Task: estimate the r2SCAN meta-GGA result for orthorhombic Be1 Ga2 O4 (Pnma).
Answer: enthalpy of formation -2.3 eV atom⁻¹

Q: What does r2SCAN meta-GGA give for monoclinic Li5 S5 U1 (C2/m)?
A: The enthalpy of formation is -1.5 eV atom⁻¹.

Q: What does r2SCAN meta-GGA give for Sc2MgB2O2 (R-3m)?
A: The enthalpy of formation is -2.1 eV atom⁻¹.

Task: estimate the r2SCAN meta-GGA result for rhombohedral ordered In0.5Ga0.5F3 (R-3).
Answer: enthalpy of formation -2.9 eV atom⁻¹

Task: estimate the r2SCAN+rVV10 result for 2H-VTe2.
Answer: enthalpy of formation -0.4 eV atom⁻¹

Task: estimate the r2SCAN meta-GGA result for CaNiH3 (Pm-3m).
Answer: enthalpy of formation -0.5 eV atom⁻¹

Q: What does HSE06 hybrid DFT give for orthorhombic Ba3 Ge1 O4 (Pmn21)?
A: The enthalpy of formation is -2.3 eV atom⁻¹.

Q: What does r2SCAN+rVV10 give for tetragonal Ag2 Ge1 Te4 Zn1 (I-4)?
A: The enthalpy of formation is -0.2 eV atom⁻¹.